Calculated properties

formula; symmetry; theory; remark; net spin moment [μB per atom]
MgSn2O5; No. 63; HSE06; -; 0.0
KAu2Zn2; No. 139; r2SCAN; -; 0.0
Mg4BeSi10O25; No. 13; r2SCAN; -; 0.0
CdMnO2; I-42d; r2SCAN+U; -; 0.0
Na5C8S2; No. 44; r2SCAN; -; 0.0
Au3Si4P4H; Cmc21; r2SCAN; -; 0.0
Dy6MgSc2HfSe11S3; No. 10; r2SCAN+rVV10; 4f moments left out; 0.0
TiTa6MnFe8Sb8; No. 216; r2SCAN; -; 0.0
Fe3Ru3Al4Si6; No. 118; r2SCAN; -; 0.0
BaXeF8; No. 89; r2SCAN+rVV10; -; 0.0
MgSiP2; No. 33; HSEsol; -; 0.0
TiFe; Pm-3m; r2SCAN; -; 0.0
CoAl(BO3)2; No. 13; r2SCAN; -; 0.0
Li5AgTa2Te8; No. 119; r2SCAN; -; 0.0
LiTi5N6; C2/m; PBEsol; -; 0.0
Ti2Nb2CN3; No. 166; r2SCAN; -; 0.0